Calculated properties

monoclinic HfO2, (Lu_Hf–Va_O) defect complex, lowest-energy structure taken separately for each charge / HSE (remark: the supercell may bias an open shell's anisotropy; its two charges lie on unlike sites or axes; not checked against measurements) / CTL (0/-1) referenced to the valence band edge, cell volume changed hydrostatically by -1.5% 4.547 eV / CTL (0/-1) referenced to the valence band edge, cell volume changed hydrostatically by +1.5% 4.501 eV / ε(0/-1) − E_VBM at -2% biaxial (001) strain 4.695 eV / ε(0/-1) − E_VBM at +2% biaxial (001) strain 4.391 eV / defect level E(0/-1) − Ev, uniaxially stressed along [100] to -1% strain 4.565 eV / defect level E(0/-1) − Ev, uniaxially stressed along [100] to +1% strain 4.480 eV
amorphous indium gallium zinc oxide with an atomic ratio of In:Ga:Zn = 3:1:2, In atom (bonded to 5 O; to 6 O without the defect; 2.35 Å from the defect) at an O vacancy (charge +2; the missing O was bonded to 4 In; nearest metals In at 2.3 Å, In at 2.4 Å, In at 2.5 Å, In at 2.6 Å and Ga at 3.5 Å) / HSE06 on r2SCAN geometries (remark: such values missed their lab check, which had only other elements; a learned potential made the glass) / C_Q (e²qQ/h) of ¹¹⁵In -142 MHz
fluorinated ZnO(10-10) surface of wurtzite, 11.9 F per nm², Cl atom (in Cl2HSi; bonded to Si; Cl-Si 2.07 Å) of reacted SiHCl3 (split into Cl2HSi (on O) and Cl (on Zn)), surface coverage 0.75 nm⁻² / HSE06 ΔSCF on r2SCAN+rVV10 geometries (remark: not checked against measurements; the surface is metastable, as it has a lower form; other products may be lower) / Cl 2p3/2 binding energy shift relative to Cl bonded to Si in gas-phase SiHCl3 0.51 eV
amorphous indium gallium zinc oxide with an atomic ratio of In:Ga:Zn = 1:2:1, Ga atom (bonded to 5 O at 1.83 to 2.01 Å), defect-free, melt-quenched sample 8 / HSE06 on r2SCAN geometries (remark: such values missed their lab check; a learned potential made the glass) / quadrupole interaction constant C_Q of the ⁷¹Ga nucleus -8.9 MHz
WSi2 (space group I4/mmm), unsupported (001) film with a thickness of 3.12 nm, made, 24-atomic-layer slab, Si-terminated on both sides, unrelaxed spacing of 1.29 Å to the subsurface W layer / RPBE on rescaled r2SCAN geometries / electronic density of states at the Fermi energy, N(EF) 0.160 states/(eV atom)
amorphous ternary oxide containing indium and gallium in a mole ratio of 2 to 1, O atom (bonded to 3 In and 1 Ga at 1.96 to 2.29 Å), defect-free, melt-quenched sample 3 / r²SCAN (remark: such values missed their lab check; a learned potential made the glass) / ¹⁷O C_Q -2.50 MHz / η (EFG) 0.51
single Zr atom adsorbed at an A-type, square-microfaceted step of Hf(0001) / GGA-PBEsol / distance to the closest Hf atom at the foot of the step 2.91 Å / Hirshfeld spin moment, absolute value, at the step's foot 0.00 Bohr magnetons
vapor-phase conversion of SiHF3 and BH3 into SiH2F2 and BH2F by exchange of ligands / CCSD(T)//ωB97X-D3(BJ) (remark: not checked against measurements) / ΔH‡ (298 K, singlet path, vs. separated reactants) 67.7 kJ mol⁻¹
amorphous In-Ga oxide (In:Ga = 1:2), Ga atom (bonded to 4 O; 3.51 Å from the defect) at an O vacancy with one H 3.4 Å away (charge +1; as H on metal; the missing O was bonded to 1 In and 3 Ga; the metals nearest to the vacant site are Ga at 1.8 Å, Ga at 2.0 Å, Ga at 2.2 Å, In at 2.7 Å and Ga at 3.3 Å) / r²SCAN (remark: not checked against measurements; a learned potential made the glass; without the cell's charged background, about 0.2 eV higher per unit of positive charge; with the core hole its sign may differ) / initial-state chemical shift of the Ga 1s binding energy from its mean in the defect-free film -0.28 eV / initial-state Ga 1s core-level shift (CLS) from the same atom's binding energy in the pristine structure -0.03 eV
In2O3 in the amorphous phase, O atom (bonded to 4 In; 3.37 Å from the defect) at an O vacancy holding one H (charge +1; as H on metal; the missing O was bonded to 4 In; nearest metals In at 2.0 Å, In at 2.4 Å, In at 2.5 Å, In at 2.6 Å and In at 3.4 Å) / LAK on r2SCAN geometries (remark: such values missed their lab check; a learned potential made the glass; the sign means little, as η is near 1) / ¹⁷O C_Q -1.22 MHz
gaseous Zr(NH2)2, name: diamidozirconium / binary-encounter-Bethe (BEB) theory on Hartree-Fock orbitals with an ωB97M-V threshold (remark: not checked against measurements; its ionization threshold is unsure; a ground state's spin is unsure; spin-contaminated) / total electron-impact ionization cross section Q_ion(8 eV) 0.990 Å² / total electron-impact ionization cross section Q_ion(10 eV) 1.95 Å² / total electron-impact ionization cross section Q_ion(12 eV) 2.94 Å²
P42/nmc tetragonal ZrO2 containing 3.12% magnesium and 3.12% tungsten on the metal sites, σ = 0, single SQS configuration, Zr30MgWO64 / HSE06 on r2SCAN+rVV10 geometries (remark: the same calculation in r2SCAN+rVV10 missed its lab check) / energy referenced to the polar Pca21 structure 16.2 meV per formula unit